Computed values

We ran GGA-PBEsol on BaSrTi2O6 (Imm2) (+2.4% uniaxial strain along [100]) and found that its d_max from Ti to its first coordination shell is 2.142 angstrom and its mean ε_trans is -0.343 %.
When orthorhombic SrCaTiMnO6 (Pmmm) ((001) biaxial strain, ε = -1.5%) is calculated with GGA-PBEsol, the d_max from Ti to its first coordination shell is 1.925 angstrom and the strain component in the direction normal to (001) is 1.011 %.
When orthorhombic Zr2TiVSi4 (Pmmm) (pressure: 7.5 GPa) is calculated with GGA-PBE, the d_max from Ti to its first coordination shell is 2.866 angstrom and the volume change is -5.249 %.
When monoclinic Ti2ZrMoC4 (C2/m) ((001) biaxial strain, ε = -0.5%) is calculated with r2SCAN meta-GGA, the d_max from Ti to its first coordination shell is 2.243 angstrom and the strain component in the direction normal to (001) is 0.266 %.
We ran GGA-PBE on monoclinic Y2HfTiO7 (Cm) ((010) biaxial strain, ε = -1%) and found that its d_max from Ti to its first coordination shell is 1.925 angstrom and its strain component in the direction normal to (010) is 1.342 %.
We ran r2SCAN meta-GGA on orthorhombic Ba2SrTi3O9 (Cmmm) (uniaxial strain ∥ [100]: +2.4%) and found that its d_max from Ti to its first coordination shell is 2.030 angstrom and its mean ε_trans is -0.513 %.
We ran GGA-PBE on monoclinic ZrTiNb2N4 (C2/m) (uniaxial strain ∥ [100]: +2%) and found that its d_max from Ti to its first coordination shell is 2.228 angstrom and its mean ε_trans is -0.603 %.
When monoclinic Hf2ZrTiO8 (Cm) (uniaxial strain ∥ [001]: +3%) is calculated with GGA-PBEsol, the d_max from Ti to its first coordination shell is 2.064 angstrom and the mean ε_trans is -0.937 %.
We ran GGA-PBEsol on Ba3Ti2O7 (Fmm2) (-1% biaxial strain in the (001) plane) and found that its d_max from Ti to its first coordination shell is 2.077 angstrom and its strain component in the direction normal to (001) is 0.604 %.
When ZrTiO4 (Pc) (+0.75% uniaxial strain along [100]) is calculated with GGA-PBEsol, the d_max from Ti to its first coordination shell is 2.069 angstrom and the mean ε_trans is -0.235 %.
When orthorhombic TiTaNbCo9 (Amm2) (uniaxial strain ∥ [001]: -4.5%) is calculated with GGA-PBE, the d_max from Ti to its first coordination shell is 2.560 angstrom and the mean ε_trans is 0.665 %.
We ran GGA-PBEsol on Ba3ZrTi2O9 (Pmm2) (-0.8% uniaxial strain along [010]) and found that its d_max from Ti to its first coordination shell is 2.036 angstrom and its mean ε_trans is 0.249 %.
When orthorhombic TiSO5 (Pnma) (pressure: 4.5 GPa) is calculated with GGA-PBEsol, the d_max from Ti to its first coordination shell is 2.054 angstrom and the volume change is -4.236 %.
We ran GGA-PBEsol on TiRuNi2Si8 (Cmmm) (at 12 GPa) and found that its d_max from Ti to its first coordination shell is 2.504 angstrom and its volume change is -6.352 %.
We ran r2SCAN meta-GGA on HfTi5Si6 (Pmmm) and found that its d_max from Ti to its first coordination shell is 2.908 angstrom.
We ran GGA-PBEsol on HfTiSi4 (Amm2) (+2% uniaxial strain along [001]) and found that its d_max from Ti to its first coordination shell is 2.792 angstrom and its mean ε_trans is -0.403 %.